Q: What does rev-vdW-DF2 on r2SCAN+rVV10 geometries give for the reaction Ge-Se + HBr → Ge-Br + H-Se of one molecule with one Ge-Se bond in glassy GeSe$_{2}$ (arithmetic mean across 3 typical bonds) (remark: barely checked against measurements; a learned potential made the glass; probably about 0.2 eV too low, to judge by coupled cluster on molecules; at some sites the attacked bond doesn't fully break; at some sites a higher saddle may lie on the way)?
A: The transition-state energy (relative to the free gas and the empty glass) is 0.81 eV and the activation barrier (from the molecule's lowest state beside the bond) is 0.82 eV.

Q: What does r2SCAN+rVV10 give for the reaction Si-O + HBr → Si-Br + H-O of one molecule with one Si-O bond in SiOCN (amorphous, 11 at% H, model formula Si$_{40}$O$_{40}$N$_{18}$C$_{10}$H$_{14}$) (single typical site: bond length 1.64 Å, Si under attack with 2 O and 2 C neighbors, departing O with 2 Si neighbors and a bond angle of 120°) (remark: barely checked against measurements; the glass is a bond-switching model; probably about 0.2 eV too low, to judge by coupled cluster on molecules; a higher saddle may lie on the way)?
A: The transition-state energy (relative to the free gas and the empty glass) is 2.05 eV and the activation barrier (from the molecule's lowest state beside the bond) is 1.17 eV.

Q: What does r2SCAN+rVV10 give for the etch step (*N)2(*NH)SiF + HF(g) + HF(g) → (*N)(*NH)SiF2 + *NH + HF(g) (HF breaking the Si-N back bond (to *N), with a second HF as the proton's relay) on amorphous Si$_{3}$N$_{4}$ with NH$_{2}$ and NH surface densities of 4.3 and 4.3 nm⁻² (fourfold-coordinated Si, initially 1.61 Å from F and 1.70/1.78/1.82 Å from its N neighbors, 1.78 Å bond dissociates, 1.16 nm² simulation cell) (remark: this method missed its lab check on barriers; a higher saddle may lie on the way; its edge-sharing tetrahedra may be unusually reactive; one patch of a glass that a learned potential made; one site of one small amorphous model; the surface is metastable, as it has a lower form)?
A: The transition-state energy (relative to the separated reactants) is -0.23 eV and the reverse barrier (from the adsorbed products) is 1.72 eV.

Q: What does HSE06-D3(BJ)//r2SCAN+rVV10 with a CCSD(T) cluster correction give for the etch step (*O)3Si(OH) + HF(g) + HF(g) → (*O)3SiF + HF(g) + H2O(g) (HF replacing OH, with a second HF as the proton's relay) on α-quartz SiO$_{2}$(10-10) with 7.6 × 10¹⁴ vicinal silanols cm⁻² (simulation cell of 1.31 nm²) (remark: r2SCAN+rVV10 missed its lab check on barriers)?
A: The transition-state energy (relative to the separated reactants) is 0.17 eV.

Task: estimate the r2SCAN+rVV10 result for the reaction La-O + H2O → La-OH + H-O of one molecule with one La-O bond in amorphous La2O3 (at one 2.45 Å bond picked for a low transition state, with the attacked La bonded to 6 O, and the leaving O to 4 La at angles of 91°, 102° and 152° to the bond) (remark: barely checked against measurements; a learned potential made the glass; other bonds change too; probably about 0.2 eV too low, to judge by coupled cluster on molecules; the search is unsure in glasses with a metal; the attacked bond doesn't fully break).
Answer: transition-state energy (relative to the free gas and the empty glass) -1.46 eV

Q: What does r2SCAN on r2SCAN+rVV10 geometries give for the reaction S-S + HBr → S-Br + H-S of one molecule with one S-S bond in glassy GeS$_{2}$ (at one 2.06 Å bond picked as typical, with the attacked S bonded to 2 S, and the leaving S to 1 S and 1 Ge at an angle of 96° to the bond) (remark: barely checked against measurements; a learned potential made the glass; probably about 0.2 eV too low, to judge by coupled cluster on molecules)?
A: The transition-state energy (relative to the free gas and the empty glass) is 1.70 eV and the activation barrier (from the molecule's lowest state beside the bond) is 1.49 eV.